Computed values

InSbSe (Cm, No. 8) by r2SCAN+rVV10 and r2SCAN => average LO phonon energy 22 meV
tungsten telluride (P-6m2, No. 187) by r2SCAN+rVV10 and r2SCAN => average LO phonon energy 26 meV
LaCaAsTe (R3m, No. 160) by r2SCAN+rVV10 and r2SCAN => average LO phonon energy 25 meV
PdTeO3 (P21/m) by r2SCAN+rVV10 and r2SCAN => average LO phonon energy 46 meV